PBEsol on HSE06 geometries predicts that interstitial O (charge 0; 0.5 Å into the 4H-SiC from the interface at the C face (000-1) of 4H-SiC; nearest its centre are O at 0.0 Å, C at 1.4 Å and Si at 1.6 Å) in a stack of nitrided SiO2 on the polar faces of 4H-SiC (remark: atoms' shifts narrowly missed their lab check; one small model of the interface; a lower structure may be missing) has an initial-state O 1s XPS shift produced by the defect at a single atomic site 3.3 Å from its center of 0.08 eV, an initial-state N 1s XPS shift produced by the defect at a single atomic site 3.4 Å from its center of 0.08 eV, an initial-state C 1s XPS shift produced by the defect at a single atomic site 3.4 Å from its center of 0.03 eV and an initial-state Si 2p XPS shift produced by the defect at a single atomic site 3.5 Å from its center of 0.14 eV.

LAK on r2SCAN geometries gives bulk SiGe (F-43m) in which 0.926% of the germanium sites are occupied by gallium (impurity density 2.2×10²⁰ cm⁻³) (ordered alloy, periodic array of neutral dopants, at the undoped r2SCAN lattice, no spin-orbit coupling) (remark: not checked against measurements) an E$_{V}$ − E$_{F}$ of 0.129 eV and an E$_{CBM}$ − E$_{F}$ of 1.215 eV.

ωB97M-V//r2SCAN+rVV10 predicts that the reaction O-H* + O-Hf(MeCp)2(OMe)* → (O)2Hf(MeCp)2* + MeOH (later ligand exchange; following O-H* + Hf(MeCp)2Me(OMe) → O-Hf(MeCp)2(OMe)* + CH4; the grafted Hf is bonded to one O of the surface) on m-HfO$_{2}$($\bar{1}$11) surface with mixed hydroxylation, 2.3 bridging and 2.3 terminal OH per nm² (1.31 nm² cell) (remark: not checked against measurements; other bonds change too) has a reaction energy ΔE$_{r}$ to the isolated products of 2.07 eV, a reaction energy ΔE before by-product desorption, products adsorbed of 1.52 eV and a desorption energy of the gaseous product of 0.55 eV.

PBE0-D3(BJ) predicts that the gas-phase reaction Al(CH3)Br2 → Al(CH3)Br + Br (remark: not checked against measurements) has a reaction enthalpy at 298 K of 413.3 kJ/mol and a reaction entropy change, ΔS$_{r}$, at 298 K and 1 bar of 141 J/(mol K).

rev-vdW-DF2//r2SCAN+rVV10 predicts that the reaction BH2* → BH* + H* (decomposition of an adsorbed fragment; the group's H moves to a surface Si atom that is three or more bonds from its site, and its B atom bonds to a surface Si atom that is two bonds from its site) at the two atoms of one dimer (Si-BH2 and Si-H) on otherwise clean (2×1)-Si(001) with a lone P atom right below the active site (2.36 nm² cell) (remark: r2SCAN+rVV10 missed its lab check on barriers; its electronic state is in doubt; the surface rearranged as it relaxed) has an activation energy of 1.16 eV and a reverse reaction barrier of 1.04 eV.

r2SCAN predicts that an O atom (bonded to 1 In and 2 Ga; 2.70 Å from the defect) at an O vacancy holding two H (charge 0; as two H on metals; the missing O was bonded to 1 In, 1 Ga and 1 Zn; nearest metals Ga at 1.9 Å, Zn at 2.3 Å, In at 2.5 Å, Ga at 2.8 Å and Ga at 3.1 Å) in amorphous InGaZnO$_{4}$ (remark: not checked against measurements; a learned potential made the glass; includes a lasting rearrangement of the glass; with the core hole its sign may differ) has a ΔE$_{B}$(O 1s, initial state) with respect to the pristine-film O average of 0.01 eV and a defect-induced initial-state shift in the O 1s binding energy of the same atom of 0.21 eV.

rev-vdW-DF2//r2SCAN+rVV10 predicts that the reaction BuPO3H2 → O2P(OH)Bu* + H* (by O-H scission, opening one of the surface's Si-O bonds; BuPO3H2 = butylphosphonic acid) on amorphous SiO$_{2}$ with 4.1 OH per 100 Å² of surface (1.45 nm² cell) (remark: r2SCAN+rVV10 missed its lab check on barriers; an unconfirmed saddle; one patch of a glass that a learned potential made; the slab has a lower form) has an activation barrier relative to the adsorbed state of 0.49 eV and an apparent barrier (transition state vs. separated reactants) of -1.03 eV.

r2SCAN + transition-state theory with a kT/h prefactor predicts that an O vacancy near the interface of amorphous HfO2 on amorphous In3GaZn2O8 (2.0 Å into the amorphous HfO2 from interface 1, total charge +1, reaction: H in the O vacancy → the vacancy + H on a nearby anion) (remark: one path at one site in one model; may include a change elsewhere in the stack; not checked against measurements) has a base-10 logarithm of the zero-point-corrected forward rate in s⁻¹ at 125 °C of -10.3 and a base-10 logarithm of the zero-point-corrected forward rate in s⁻¹ at 400 °C of -0.6.